Within B3LYP-D4/C-PCM with no outer waters, [TiO(CHO₂)(OH)(H₂O)₃](aq) (distorted octahedral, singlet, ligand bound by 1 carboxyl O; ligand, in any protonation state: formate) is found to have a bond length from Ti to the ligand's carboxyl O of 2.024 Å, a bond length from Ti to oxo of 1.647 Å, a bond length from Ti to hydroxide of 1.871 Å, a shortest bond length from Ti to water of 2.157 Å and a longest bond length from Ti to water of 2.485 Å.

An H atom (neighbours Ga at 1.63 Å (which has 3 O), Ga at 1.75 Å (4 O); nearest O at 2.43 and 2.67 Å) at an O vacancy holding one H (charge +1; as H on metal; the missing O was bonded to 3 Ga; nearest metals Ga at 1.8 Å, Ga at 1.8 Å, Ga at 2.2 Å, Ga at 3.5 Å and Ga at 3.9 Å) in a-InGaO (In:Ga = 1:5) was studied in HSE06 on r2SCAN geometries (remark: such values missed their lab check, which had only other elements; a learned potential made the glass), where its quadrupole coupling C_Q of ²H equals 0.076 MHz and its field-gradient asymmetry η equals 0.42.

An O atom (bonded to 1 In and 3 Zn; 3.94 Å from the defect) at interstitial H (charge -1; as a hydroxyl; nearest metals Zn at 2.5 Å, Zn at 2.5 Å, Zn at 2.6 Å, Zn at 2.6 Å and In at 2.7 Å) in a-InZnO (In:Zn = 1:2) was studied in HSE06 on r2SCAN geometries (remark: such values missed their lab check; a learned potential made the glass; it may ionize in a larger cell; metals trap two of the electrons, and in HSE06 such forms are almost never as stable as charge +1; the sign means little, as η is near 1), where its quadrupole coupling C_Q of ¹⁷O equals -2.44 MHz.

the gas-phase reaction Li(NMe2) → LiH + MeN=CH2 was studied in transition-state theory on CCSD(T)//PBE0-D3(BJ) (remark: not checked against measurements; the saddle lies below the separated products), where its log10 of the high-pressure rate constant in s⁻¹ (200 °C) equals 1.4, its log10 of the high-pressure rate constant in s⁻¹ (300 °C) equals 4.2 and its log10 of the high-pressure rate constant in s⁻¹ (400 °C) equals 6.1.

Within r2SCAN + T-matrix and Boltzmann transport, Pd at a substitutional site in diamond (C) (q = +2, defect density 1×10²⁰ cm⁻³, without phonon-carrier scattering) (remark: this method missed its lab check on dopants that give free carriers) is found to have a lattice thermal conductivity at 300 K (free paths limited by boundaries to 20 nm) of 63.4 W/(m K), a lattice thermal conductivity at 300 K (free paths limited by boundaries to 100 nm) of 176 W/(m K) and a lattice thermal conductivity at 300 K (free paths limited by boundaries to 1000 nm) of 345 W/(m K).

A Cl atom (in Cl3Hf; bonded to Hf, and to Ir of the surface) of the adsorbed product of the step HfCl4 → HfCl3* + Cl* on bare Ir(111) (coverage 0.98 per nm²) was studied in RPBE ΔSCF on r2SCAN+rVV10 geometries (remark: not checked against measurements; the product may have lower forms), where its core-level Cl 2p3/2 binding-energy shift (relative to Cl bonded to Hf in gaseous HfCl4, after adding the adsorbate-free surface's work function) equals -1.94 eV.

A Ga atom (bonded to 4 O at 1.79 to 1.86 Å) in low-density non-crystalline InGaZnO₄ (mass density 5.24 g/cm³) (non-defective cell, melt-quench realization 5) was studied in r2SCAN with semicore states (remark: such values missed their lab check; a learned potential made the glass), where its quadrupole coupling C_Q of ⁷¹Ga equals 16.4 MHz.

Cl⁻ production by DEA to gas-phase LuOCl with LuO as the neutral fragment was studied in CCSD(T)//ωB97X-D3(BJ) (remark: not checked against measurements), where its thermochemical threshold energy at 0 K equals 0.88 eV.

Within RPBE//rev-vdW-DF2, the elementary step CH₃CH₂CH* + * → CH₃CH₂C* + H* on Ru(0001) (remark: not checked against measurements) is found to have a reaction energy (each species adsorbed separately) of -0.66 eV.

an isolated pair of neutral Ge and I atoms (lowest electronic state found, head-on collision, by centre-of-mass energy) was studied in scalar-relativistic PBE0 (remark: not checked against measurements), where its distance of closest approach (at 1000 eV) equals 0.660 Å and its distance of closest approach (at 3000 eV) equals 0.4677 Å.

CH2CHCCH adsorbed on Mo(111) was studied in optB88-vdW//rev-vdW-DF2 (remark: the same calculation in rev-vdW-DF2 missed its lab check), where its adsorption energy (negative if bound) equals -3.80 eV and its formation energy (against CH4(g) and H2(g)) equals 2.99 eV.

Within HISS + transition-state theory with a kT/h prefactor, near-interfacial V_O in an amorphous Al₂O₃/In₃GaZn₂O₈ bilayer, both layers amorphous (2.2 Å into the amorphous Al2O3 from interface 1, total charge +2, reaction: H in the O vacancy + H on a nearby anion → the vacancy + H2) (remark: one path at one site in one model; the reactants have a lower arrangement; not checked against measurements) is found to have a log10 of the zero-point-corrected forward rate per second (at 125 °C) of 1.5 and a log10 of the zero-point-corrected forward rate per second (at 400 °C) of 6.4.

Within r2SCAN with HSE06 band edges, Sb on Al's site in alpha-Al2O3 (space group R-3c) (in the growth that favours it most, with chemical potentials relative to the elements of 0 eV for Sb and -4.66 eV for Al) (remark: not checked against measurements) is found to have a formation energy with Fermi level in mid gap of 3.82 eV.

Ag substitutional at the In site of freestanding single-layer InSe was studied in HSE06 (remark: not checked against measurements), where its formation energy when neutral (from fcc Ag and solid In) equals 1.69 eV.

Within rev-vdW-DF2 on r2SCAN+rVV10 geometries, one Pd atom on free-standing graphene with a four-atom hole (one C and its three neighbours) whose 6 rim atoms each carry one H (remark: the same calculation in r2SCAN+rVV10 missed its lab check) is found to have a binding energy (at its deepest site, against the free atom, positive if bound) of 2.19 eV, an energy relative to the free atom (at the transition state for passing through) of -1.70 eV, an energy relative to an adatom on the pristine sheet (at its deepest site) of -0.88 eV and an energy relative to an adatom on the pristine sheet (at the transition state for passing through) of -0.40 eV.

the HF-aided aqueous reaction of water with the SiO₂ model cluster Si(OSiH₃)₂F-OSiH₃ that breaks the Si–O bond (3 additional explicit water molecules, 1 M etchant, associative mechanism) was studied in ωB97M-V/SMD//B3LYP-D4 (remark: this method missed its lab check; the change with temperature is unreliable), where its Gibbs energy barrier at 80 °C (largest rise from the reactants or any minimum reached first) equals 82.2 kJ/mol and its log10 of the Eyring rate per bond in s⁻¹ (80 °C, 1 mol/L of etchant) equals 0.7.

the reaction Al(N(CH3)2)2(acac)* → Al(N(CH3)2)(acac)* + N(CH3)2* on Al/Sc-terminated Al3Sc(111) (acac: acetylacetonate) was studied in r2SCAN+rVV10//rev-vdW-DF2 (remark: this method puts whole depositions too far uphill), where its reaction energy (each species adsorbed separately) equals 0.00 eV.

a Ru cluster with 6 atoms on θ-TaN(0001), the next N sites being fully occupied by NH (most favorable adsorption geometry found, cluster unreacted with the surface) was studied in PBEsol (remark: the same calculation in r2SCAN+rVV10 missed its lab check; rests on an intact structure that is metastable against reacting with the surface; an idealized termination), where its binding energy per atom against isolated adatoms (positive if bound) equals 1.23 eV, its energy to detach one atom as an isolated adatom equals 1.25 eV, its energy per atom relative to the bulk metal equals 2.87 eV, its binding energy per atom against free atoms (positive if bound) equals 4.90 eV, its energy to split into adsorbed clusters of 4 and 2 atoms equals 3.52 eV and its energy to split into adsorbed clusters of 3 and 3 atoms equals 2.72 eV.

gaseous MoI5 (name: molybdenum pentaiodide) was studied in ωB97M-V//ωB97X-D3(BJ) (remark: a ground state's spin is unsure), where its change in the cation's energy on relaxing from the neutral's geometry (the cation is rearranged) equals -0.23 eV.

The band of the rock of CH3 bonded to Si (mixed with the antisymmetric Si-C stretch of CH3 bonded to Si; the 3rd highest in wavenumber of 3 such; 2 modes per cell) at the reacting site after the step O-H* + SiMe3(NMe2) → O-SiMe3* + HNMe2 on 4H-SiC(0001), with one OH on each top Si atom (1.0 nm² cell) was studied in PBEsol (remark: not checked against measurements; an idealized termination; the product may have lower forms), where its infrared intensity (per cell, field normal to the surface) equals 0.4 km/mol.

Ge on Al's site next to interstitial H in wurtzite AlN (space group P63mc) (in its lowest form at each charge) was studied in r2SCAN (remark: the pair may not be bound; not checked against measurements), where its lowest principal value of the elastic dipole (positive if it expands the crystal) (charge +2, Fermi level at the valence band top) equals 1.4 eV, its middle principal value of the elastic dipole (positive if it expands the crystal) (charge +2, Fermi level at the valence band top) equals 1.4 eV and its highest principal value of the elastic dipole (positive if it expands the crystal) (charge +2, Fermi level at the valence band top) equals 21.5 eV.

a single Rh adatom on bare CoSi2(111), ending in a Si-Co-Si trilayer was studied in transition-state theory on RPBE with r2SCAN+rVV10's prefactor (remark: the same calculation in r2SCAN+rVV10 missed its lab check on barriers), where its rate per path of hopping in the easiest direction (25 °C) equals 1.2e-15 s⁻¹, its rate per path of hopping in the easiest direction (100 °C) equals 4.6e-10 s⁻¹, its rate per path of hopping in the easiest direction (250 °C) equals 0.0010 s⁻¹ and its rate per path of hopping in the easiest direction (400 °C) equals 3.5 s⁻¹.

An ordered monolayer of the alkyne C14H26 (R-C≡CH → RCC* + ½ H2, R = dodecyl) on bare Cu(111) (4.55 molecules per nm², 1 per cell) was studied in optB88-vdW on rev-vdW-DF2 geometries (remark: this kind of calculation missed its lab check; such changes were mostly too negative; noisy by about 0.05 eV), where its change in work function on coating equals -1.95 eV.

CHCHC adsorbed at the Ru/Si-terminated (110) face of CsCl-type RuSi was studied in rev-vdW-DF2, where its shortest bond from adsorbate C to surface Si equals 1.84 Å, its shortest bond from adsorbate C to surface Ru equals 2.04 Å, its longest C-C bond length within the adsorbate equals 1.43 Å and its C-H bond length within the adsorbate equals 1.10 Å.

A C atom occupying a N lattice site in YAl₃N₄ (space group No. 8) (chemically ordered alloy, host site 2a with 2 Al/2 Y coordination, d_avg = 1.99 Å) was studied in r2SCAN, where its unpaired electrons (charge +3) equals 0.0, its unpaired electrons (charge +2) equals 1, its unpaired electrons (charge +1) equals 0.0, its unpaired electrons (charge 0) equals 1 and its unpaired electrons (charge -1) equals 0.0.

Within RPBE, Au at a substitutional site in ferrite (Fe) is found to have a local moment on the solute of 0.2 μB and a change in the total moment from the defect of 1.5 μB.

The reaction B-O + HF → B-F + H-O of one molecule with one B-O bond in borosilicate glass with four B to 15 Si (modelled as Si30B8O72) (at one 1.36 Å bond picked as typical, with the attacked B bonded to 3 O, and the leaving O to 1 B and 1 Si at an angle of 125° to the bond) was studied in rev-vdW-DF2 on r2SCAN+rVV10 geometries (remark: the same calculation in r2SCAN+rVV10 missed its lab check on reaction energies; the glass is a bond-switching model; the attacked bond doesn't fully break), where its reaction energy (from the free gas and the empty glass, negative if favourable) equals -0.37 eV.

Ba-substituted perovskite SrTiO₃ (7 Ba on Sr sites per 8 formula units) (one quasi-random realization, no residual stress) was studied in PBEsol (remark: not checked against measurements), where its energy relative to 0.125 perovskite SrTiO3 + 0.875 perovskite BaTiO3 equals 8.6 meV per formula unit.

Within r2SCAN, vacancy-mediated Mo diffusion in TaSi₂ (space group No. 180) (on the Ta sublattice, in a pair with one Ta vacancy) (remark: not checked against measurements; an upper bound; a lower path may be missing; activation energies built on it missed their lab check) is found to have a migration barrier (along [001]) of 5.89 eV, a upper bound on the migration barrier (in all three dimensions) of 5.97 eV and a top of the highest hop in which the guest moves (above the lowest guest-vacancy pair) of 5.74 eV.

The initial uptake of B2H6 with no inhibitor on bare Si(100), with buckled dimers (p(2×2)) versus methylated amorphous SiO2 (a model of SiOCH), with 2.8 Si-CH3 and 1.4 OH per nm² (precursor pressure at the surface 10 Pa) was studied in transition-state theory on r2SCAN+rVV10 (no better than guessing on published processes) (remark: this method missed its lab check on sticking probabilities; first steps on ideal surfaces, not a film's selectivity; one patch of a glass that a learned potential made; the limits are for a further step that takes 1 s or no time; the slab may have a lower form; this approach missed its lab check on selectivity; uptake on bare Si may be too low), where its lower limit of log10 of the uptake rate on bare Si over that on SiOCH (500 °C) equals 4.5, its lower limit of log10 of the uptake rate on bare Si over that on SiOCH (600 °C) equals 2.5, its upper limit of log10 of the uptake rate on bare Si over that on SiOCH (500 °C) equals 6.6 and its upper limit of log10 of the uptake rate on bare Si over that on SiOCH (600 °C) equals 5.8.

Within ωB97M-V/C-PCM//B3LYP-D4 with no outer waters and a literature proton hydration energy, the aqueous equilibrium [CoCl(H2O)5]⁺ ⇌ [CoCl(OH)(H2O)3] + H2O + H⁺ (remark: the same calculation in ωB97M-V/SMD missed its lab check) is found to have a pKa at 25 °C of 8.6.

Within r2SCAN with semicore states, an O atom (bonded to 1 In, 1 Ga and 1 Zn at 1.83 to 2.13 Å) in amorphous indium gallium zinc oxide with an atomic ratio of In:Ga:Zn = 1:3:6 (non-defective cell, melt-quench realization 1) (remark: such values missed their lab check; a learned potential made the glass) is found to have a quadrupole coupling C_Q of ¹⁷O of 5.90 MHz.